Simulation summary

the gas-phase ion-pair formation e⁻ + SiH3SiH → Si(SiH3)⁺ + H⁻ + e⁻
functional: r²SCAN-D4//ωB97X-D3(BJ)
remark: not checked against measurements
0 K thermochemical threshold energy: 10.27 eV